With PBE, we obtain for RuNi (space group P4/mmm) a lowest zone-centre optic mode frequency (negative when imaginary) of 183.3 cm⁻¹.
Calculations on LaScMn2O6 (space group P-3m1) with MACE-MPA-0 (machine-learned potential) yield a lowest zone-centre optic mode frequency (negative when imaginary) of 21.37 cm⁻¹.
With LDA, we obtain for RuFeTe4 (space group P2/m) a lowest zone-centre optic mode frequency (negative when imaginary) of 108.6 cm⁻¹.
With PBEsol, we obtain for HfZrO4 (space group P-4m2) (+1.6% (001) biaxial strain) a lowest zone-centre optic mode frequency (negative when imaginary) of 49.14 cm⁻¹ and a mean high-frequency relative permittivity of 5.388.
With PET-OMAD-S (machine-learned potential), we obtain for TaNb4N5 (space group R-3m) a lowest zone-centre optic mode frequency (negative when imaginary) of 83.07 cm⁻¹.
Calculations on GaBP2 (space group R3m) with PET-OMat-S+D3(BJ) (machine-learned potential) yield a lowest zone-centre optic mode frequency (negative when imaginary) of 120.7 cm⁻¹.
With MACE-MPA-0 (machine-learned potential), we obtain for Pd3Ag (space group I4/mmm) a lowest zone-centre optic mode frequency (negative when imaginary) of 116.3 cm⁻¹.
With PBE, we obtain for Al2InGaO6 (space group P-6m2) a lowest zone-centre optic mode frequency (negative when imaginary) of -195.4 cm⁻¹.